DFT results

gas-phase reaction Hf(NEtMe)(OMe)3 → Hf(OMe)3 + NEtMe / a collision-limit estimate on ωB97M(2)//PBE0-D3(BJ) (remark: not checked against measurements) / log10 k∞ (s⁻¹), upper bound, 200 °C -21.5 / log10 k∞ (s⁻¹), upper bound, 300 °C -14.2 / log10 k∞ (s⁻¹), upper bound, 400 °C -9.0
gas-phase reaction Cu(hfac)(NCMe) → Cu(hfac) + MeCN, NCMe: acetonitrile, hfac: hexafluoroacetylacetonato / a collision-limit estimate on ωB97M-V//PBE0-D3(BJ) (remark: not checked against measurements) / log10 k∞ (s⁻¹), upper bound, 200 °C 3.1 / log10 k∞ (s⁻¹), upper bound, 300 °C 5.5 / log10 k∞ (s⁻¹), upper bound, 400 °C 7.3
the gas-phase reaction Rh(iPr-amd)3 → Rh(iPr-amd)2 + iPr-amd, iPr-amd: N,N'-diisopropylacetamidinato / a collision-limit estimate on ωB97M(2)//PBE0-D3(BJ) (remark: not checked against measurements) / log10 k∞ (s⁻¹), upper bound, 300 °C -2.7 / log10 k∞ (s⁻¹), upper bound, 400 °C 1.2
gas-phase reaction Zr(nPr)(OMe)3 → Zr(OMe)3 + nPr / a collision-limit estimate on ωB97M(2)//PBE0-D3(BJ) (remark: not checked against measurements) / log10 k∞ (s⁻¹), upper bound, 400 °C -1.6